First-principles data

ordered Ge1.5Si5.5C (P1), boron atom occupying a carbon lattice site (BC) (next to 4 Si), substitution level 1/4 by LDA -> density of states N(E) averaged over approximately EF ± 0.4 eV 0.105 states/eV per atom